Simulation summary

crystal, case, functional, remark, result
rock salt AlN with Ca on 16.7% of the cation sites and Sn on 16.7% of the cation sites, "stress-free, one quasi-random Al32Ca8Sn8N48 cell", r²SCAN, not checked against measurements, lattice constant a 4.336 Å
"layered hexagonal AlN co-doped with 8.33 cat% Ca and 8.33 cat% Hf, held flat", "clamped to the wurtzite phase's (0001) plane at -3% biaxial strain, one quasi-random Al40Ca4Hf4N48 cell", r2SCAN+rVV10, not checked against measurements, lattice constant a 3.107 Å; lattice constant c 4.943 Å
"layered hexagonal GaN co-doped with 12.5 cat% Zn and 12.5 cat% Sn, held flat", "stress-free, one quasi-random Ga36Zn6Sn6N48 cell", GGA-PBEsol, not checked against measurements, lattice constant a 3.355 Å; lattice constant c 4.800 Å
layered hexagonal (held flat) AlN with Li on 12.5% of the cation sites and V on 12.5% of the cation sites, "stress-free, one quasi-random Al36Li6V6N48 cell", LDA, not checked against measurements, lattice constant a 3.289 Å; lattice constant c 4.117 Å
layered hexagonal (held flat) AlN with Zr on 6.25% of the cation sites and compensating vacancies on 2.08% of the cation sites, "clamped to the wurtzite phase's (0001) plane at -1% biaxial strain, one quasi-random Al44Zr3N48 cell", LDA, not checked against measurements, lattice constant a 3.102 Å; lattice constant c 4.441 Å
lanthanum-doped TiO2 anatase with interstitial lithium (1 La in place of Ti and 1 Li_int in 16 formula units), "lowest arrangement found, stress-free, space group P1, the ideal anatase cell's axes a ≤ b", r2SCAN+rVV10, not checked against measurements, lattice constant a 3.801 Å; lattice constant b 3.826 Å; lattice constant c 9.889 Å; volume per formula unit 35.95 Å³; largest deviation of a cell angle from 90° 0.2 degrees
Ruddlesden-Popper form of Ca5Sn4O13, "stress-free, space group Cmc21, the ideal Ruddlesden-Popper cell's axes a ≤ b", r2SCAN+rVV10, -, lattice constant a 3.963 Å; lattice constant b 3.963 Å; lattice constant c 35.378 Å; volume per formula unit 277.72 Å³
"layered hexagonal GaN co-doped with 16.7 cat% Mg and 16.7 cat% Ge, held flat", "stress-free, one quasi-random Ga32Mg8Ge8N48 cell", LDA, not checked against measurements, lattice constant a 3.323 Å; lattice constant c 4.536 Å
"layered hexagonal GaN co-doped with 12.5 cat% Sr and 12.5 cat% Hf, held flat", "stress-free, one quasi-random Ga36Sr6Hf6N48 cell", r2SCAN+rVV10, not checked against measurements, lattice constant a 3.475 Å; lattice constant c 4.767 Å
"layered hexagonal AlN co-doped with 25 cat% Mg and 8.33 cat% W, held flat", "stress-free, one quasi-random Al32Mg12W4N48 cell", r²SCAN, not checked against measurements, lattice constant a 3.399 Å; lattice constant c 4.211 Å
zincblende Zn0.67Mg0.33O with 8.33% Sc and 4.17% charge-compensating vacancies on the cation sublattice, "stress-free, one quasi-random Zn26Mg16Sc4O48 cell", LDA, not checked against measurements, lattice constant a 4.526 Å
polar orthorhombic (Pca21) HfO2 with La on 6.25% of the cation sites and compensating vacancies on 1.56% of the O sites, "(111) film at +3% biaxial strain, one quasi-random Hf30La2O63 cell", GGA-PBEsol, not checked against measurements, lattice constant a 5.326 Å; lattice constant b 5.115 Å; lattice constant c 5.129 Å
"wurtzite Zn0.67Mg0.33O doped with Si (2.08% of cation sites), charge-compensated by cation vacancies (2.08% of cation sites)", "stress-free, one quasi-random Zn30Mg16SiO48 cell", GGA-PBEsol, not checked against measurements, lattice constant a 3.245 Å; lattice constant c 5.168 Å
"magnesium-doped ZnS, rocksalt phase, doping level 8.33% of cation sites", "stress-free, one quasi-random Zn44Mg4S48 cell", LDA, not checked against measurements, lattice constant a 4.995 Å
layered hexagonal (held flat) AlN with C on 2.08% of the anion sites and O on 2.08% of the anion sites, "stress-free, Al48CN46O cell", LDA, not checked against measurements, lattice constant a 3.275 Å; lattice constant c 4.123 Å
"layered hexagonal (held flat) AlN with Mg on 25% of the cation sites and Zr on 25% of the cation sites, with the dopants confined to every second basal plane", "stress-free, Al24Mg12Zr12N48 cell", r²SCAN, not checked against measurements, lattice constant a 3.503 Å; lattice constant c 4.395 Å